Calculated properties

With DFT (r2SCAN), we obtain for Cu2 Li2 O6 Te1 [C2/m, no. 12] (calculated at 300 K) a phonon thermal conductivity in the a direction inside one 100 nm grain of 4.3 W/(m·K), a lattice thermal conductivity along the b axis within a single 100 nm grain of 7.0 W/(m·K) and a grain-interior phonon thermal conductivity parallel to c at 100 nm grain size of 2.4 W/(m·K). With HSE06+SOC, we obtain for holes in the valence band of Ag1 B1 Se2 [C2/c, no. 15] a Seebeck coefficient S at T = 600 K and doping concentration 1e+18 cm⁻³ of 617 μV K⁻¹, a Seebeck coefficient S at T = 600 K and doping concentration 1e+19 cm⁻³ of 419 μV K⁻¹, a Seebeck coefficient S at T = 600 K and doping concentration 1e+20 cm⁻³ of 228 μV K⁻¹ and a Seebeck coefficient S at T = 600 K and doping concentration 1e+21 cm⁻³ of 67 μV K⁻¹. Calculations on n-type conduction in InPO4·H2O [P-1, no. 2] with r2SCAN+SOC yield a Seebeck coefficient S at room temperature and doping concentration 1e+18 cm⁻³ of -395 μV K⁻¹, a Seebeck coefficient S at room temperature and doping concentration 1e+19 cm⁻³ of -205 μV K⁻¹ and a Seebeck coefficient S at room temperature and doping concentration 1e+20 cm⁻³ of -64 μV K⁻¹. Calculations on La2 S5 Sn1 Zn1 [Cmc21, no. 36] with r2SCAN+SOC (remark: The undoped crystal's own electrons and holes change the coefficient by 10 μV/K or more up to 10¹⁹ per cm³ at 900 K, and the second set's often at heavier doping and lower temperature too. Those values hang on the gap, and on giving electrons and holes the same relaxation time. r2SCAN usually makes a gap too narrow. HSE06 gives these bands a gap of 1.09 eV) yield a Seebeck coefficient S (undoped, DOS scattering, 600 K) of -277 μV K⁻¹ and a Seebeck coefficient S (undoped, DOS scattering, 900 K) of -273 μV K⁻¹. Calculations on CaSn2Se3 [Immm] with r2SCAN+SOC (remark: The undoped crystal's own electrons and holes change the coefficient by 10 μV/K or more up to 10¹⁹ per cm³ at 900 K, and the second set's often at heavier doping and lower temperature too. Those values hang on the gap, and on giving electrons and holes the same relaxation time. r2SCAN usually makes a gap too narrow. HSE06 gives these bands a gap of 0.72 eV) yield an intrinsic electrical conductivity in the a direction divided by the relaxation time at room temperature of 1.7e-05 ×10¹⁸ per Ω m s, an intrinsic electrical conductivity in the a direction divided by the relaxation time at 600 K of 0.013 ×10¹⁸ per Ω m s, an intrinsic electrical conductivity in the a direction divided by the relaxation time at 900 K of 0.17 ×10¹⁸ per Ω m s, a b-axis electrical conductivity per relaxation time σ/τ of the undoped material at room temperature of 7.7e-05 ×10¹⁸ per Ω m s, a b-axis electrical conductivity per relaxation time σ/τ of the undoped material at 600 K of 0.052 ×10¹⁸ per Ω m s and a b-axis electrical conductivity per relaxation time σ/τ of the undoped material at 900 K of 0.62 ×10¹⁸ per Ω m s. With r2SCAN+SOC, we obtain for electrons in ZnSb2F8 [C2/m] a Seebeck coefficient S at T = 900 K and doping concentration 1e+18 cm⁻³ of -763 μV K⁻¹, a Seebeck coefficient S at T = 900 K and doping concentration 1e+19 cm⁻³ of -564 μV K⁻¹, a Seebeck coefficient S at T = 900 K and doping concentration 1e+20 cm⁻³ of -367 μV K⁻¹ and a Seebeck coefficient S at T = 900 K and doping concentration 1e+21 cm⁻³ of -178 μV K⁻¹. With DFT (r2SCAN), we obtain for Al1 Ba2 H7 [C2/c, no. 15] a cV(298 K) of 0.386 kJ/(kg K). Calculations on Mg2TeSe [Cm] with r2SCAN+rVV10 and r2SCAN (remark: signs depend on the cell's orientation) yield an e31 of 0.10 C/m², an e32 of -0.18 C/m², an e33 of 0.10 C/m² and an e35 of -0.12 C/m². Calculations on O3 Pb1 Zr1 [P21/c, no. 14] with DFT (r2SCAN) yield a lead phonon band centre of 83 cm-1, a zirconium phonon band centre of 214 cm-1 and an oxygen phonon band centre of 378 cm-1. With r2SCAN+SOC, we obtain for S2 Se1 Sr6 Te3 [C2/m, no. 12] a ratio of electrical conductivity to relaxation time along the highest-conductivity axis at 900 K without doping of 7.9e-05 ×10¹⁸ per Ω m s, an undoped conductivity-to-relaxation-time ratio in the second most conductive principal direction at 900 K of 7.7e-05 ×10¹⁸ per Ω m s and a σ3/τ (undoped, 900 K) of 5.8e-05 ×10¹⁸ per Ω m s. With DFT (r2SCAN), we obtain for Ba1 F10 Zr2 [C2/c, no. 15] a barium phonon band centre of 91 cm-1, a zirconium phonon band centre of 249 cm-1 and a fluorine phonon band centre of 289 cm-1. Calculations on Ba3 Ga10 Ge1 O20 [C2/m, no. 12] with DFT (r2SCAN) (remark: without LO-TO splitting) yield a highest Γ-point phonon frequency of 825 cm-1. With HSE06+SOC, we obtain for holes in Rb2Te5 [C2/m] a Seebeck coefficient S at T = 900 K and doping concentration 1e+18 cm⁻³ of 78 μV K⁻¹, a Seebeck coefficient S at T = 900 K and doping concentration 1e+19 cm⁻³ of 384 μV K⁻¹, a Seebeck coefficient S at T = 900 K and doping concentration 1e+20 cm⁻³ of 232 μV K⁻¹ and a Seebeck coefficient S at T = 900 K and doping concentration 1e+21 cm⁻³ of 115 μV K⁻¹. Calculations on Na2 O3 Si1 [Cmc21, no. 36] (calculated at 300 K) with DFT (r2SCAN) yield a phonon frequency at which cumulative κ_lat reaches 50% of the total of 77 cm-1 and a phonon frequency at which cumulative κ_lat reaches 90% of the total of 240 cm-1. With r2SCAN+U, we obtain for o-HoMnO3 (calculated at 600 K) a phonon thermal conductivity in the a direction inside one 100 nm grain of 2.1 W/(m·K), a lattice thermal conductivity along the b axis within a single 100 nm grain of 2.9 W/(m·K) and a grain-interior phonon thermal conductivity parallel to c at 100 nm grain size of 2.4 W/(m·K). With HSE06+SOC, we obtain for Ga1 Ge1 Se1 [R-3m, no. 166] a 600 K conductivity-to-relaxation-time ratio (undoped) of 0.00024 ×10¹⁸ per Ω m s and a 900 K conductivity-to-relaxation-time ratio (undoped) of 0.011 ×10¹⁸ per Ω m s. With HSE06+SOC, we obtain for n-type conduction in B2 Nb1 O6 Rb1 [Pmn21, no. 31] a Seebeck coefficient S at T = 600 K and doping concentration 1e+18 cm⁻³ of -645 μV K⁻¹, a Seebeck coefficient S at T = 600 K and doping concentration 1e+19 cm⁻³ of -448 μV K⁻¹, a Seebeck coefficient S at T = 600 K and doping concentration 1e+20 cm⁻³ of -259 μV K⁻¹ and a Seebeck coefficient S at T = 600 K and doping concentration 1e+21 cm⁻³ of -102 μV K⁻¹. Calculations on Hg2SnSiP4 [I-4] (at 600 K) with DFT (r2SCAN) yield a median mean free path of heat-carrying phonons of 36 nm, a median vg of heat-carrying phonons of 1.8 km s⁻¹ and a median phonon scattering time for heat-carrying modes of 16 ps. Calculations on Cd4 Te5 Zn1 [R3m, no. 160] with r2SCAN and r2SCAN+rVV10 (remark: signs depend on the cell's orientation) yield an electronic contribution to the electro-optic coefficient r33 of 5.87 pm/V, an electronic contribution to the electro-optic coefficient r22 of -3.72 pm/V, an electronic contribution to the electro-optic coefficient r51 of -2.52 pm/V and an electronic contribution to the electro-optic coefficient r13 of -2.53 pm/V. Calculations on Al1 Ga1 Ni1 O4 [Imma, no. 74] (calculated at 300 K) with r2SCAN+U yield a phonon thermal conductivity in the a direction inside one 100 nm grain of 15 W/(m·K), a lattice thermal conductivity along the b axis within a single 100 nm grain of 18 W/(m·K) and a grain-interior phonon thermal conductivity parallel to c at 100 nm grain size of 15 W/(m·K). Calculations on Cr1 La1 O6 Pt1 [P-31c, no. 163] with DFT (r2SCAN) (remark: without LO-TO splitting) yield a highest Γ-point phonon frequency of 676 cm-1. With r2SCAN+SOC, we obtain for holes in the valence band of orthorhombic Ag2SO4 a Seebeck coefficient S at T = 900 K and doping concentration 1e+18 cm⁻³ of 809 μV K⁻¹, a Seebeck coefficient S at T = 900 K and doping concentration 1e+19 cm⁻³ of 611 μV K⁻¹, a Seebeck coefficient S at T = 900 K and doping concentration 1e+20 cm⁻³ of 412 μV K⁻¹ and a Seebeck coefficient S at T = 900 K and doping concentration 1e+21 cm⁻³ of 215 μV K⁻¹. Calculations on n-type conduction in Hf2 O6 Ti1 [P42/mnm, no. 136] with HSE06+SOC yield a Seebeck coefficient S at T = 900 K and doping concentration 1e+18 cm⁻³ of -866 μV K⁻¹, a Seebeck coefficient S at T = 900 K and doping concentration 1e+19 cm⁻³ of -667 μV K⁻¹, a Seebeck coefficient S at T = 900 K and doping concentration 1e+20 cm⁻³ of -469 μV K⁻¹ and a Seebeck coefficient S at T = 900 K and doping concentration 1e+21 cm⁻³ of -270 μV K⁻¹. Calculations on Ti3SnC2 MAX phase [P63/mmc, no. 194] with PBEsol+SOC yield a ħω_p of 3.9 eV, an rms Fermi velocity of 0.46 ×10⁶ m/s, a total density of states at EF (spin up + spin down) of 0.35 per eV per atom, an electron–phonon coupling constant λ of 0.21, a λtr of 0.24 and an energy below which phonons contribute 50% of the transport coupling constant λtr of 33 meV.